DFT results

| formula | symmetry | system | method | remark | E_surf [J/m^2] | experiment |
|---|---|---|---|---|---|---|
| Ga2AlAs2Sb | Imm2 | (010) surface, 4.1 Å film | SevenNet-0 (machine-learned potential) | - | 0.4 | - |
| In3AsSb2(1 0 0) slab | #119 | slab thickness = 6.8 Å | PET-MAD-S 1.6 (machine-learned potential) | - | 0.5 | - |
| cesium hexafluorobismuthate(11-20) slab | #148 | slab thickness = 8.0 Å | PBE | doubtful: it includes the strain energy of another functional's geometry | 0.1 | - |
| VWCo2Si2(0 1 0) slab | #26 | slab thickness = 13.6 Å | PBEsol | - | 3.2 | - |
| HgZnSSe | P3m1 | (11-20) surface, 6.0 Å film | PET-OMAD-S (machine-learned potential) | - | 0.2 | - |
| ferric sulfide(0001) slab | #167 | slab thickness = 4.6 Å | PBEsol | doubtful | 1.1 | - |
| zirconium dioxide(1 0 0) slab | #137 | slab thickness = 7.1 Å | rigid-ion Morse (force field) | doubtful: this method may have relaxed the cell to another structure than the given one | 2.4 | ZrO2 (tetragonal, P42/nmc): mean surface energy 0.9 J/m² (nanostructure, surface enthalpy, nanocrystalline samples, area from XRD crystallite size, oxide melt solution calorimetry) |
| B2 CoAl | Pm-3m | (110) surface, 18.1 Å film | LDA | doubtful: it includes the strain energy of another functional's geometry | 2.5 | - |